{"compound": "tetragonal intermetallic Nb8Ru", "space_group": "I4/mmm", "method": "GAM", "DOS within ~0.2 eV of E_F [states/eV per atom]": 1.069}